Computed values

With rev-vdW-DF2, we obtain for a (001)-oriented surface of rhodium silicide Rh2Si [Pnma] (outer planes as cut: Si/Rh/Rh/Si at depths of 0.0/0.7/1.5/2.1 Å, axes: 5.5 × 3.9 × 7.4 Å) (remark: not checked against measurements) an electron work function of 4.98 eV.
With r2SCAN+rVV10, we obtain for two layers of pseudomorphic Ir on Ru(0001) (remark: the program warned about an electronic state; the added element's arrangement is assumed) an electron work function of 5.75 eV.
Calculations on a pseudomorphic Co bilayer on the Cu(100) surface with r2SCAN+rVV10 (remark: the added element's arrangement is assumed) yield an electron work function of 4.46 eV.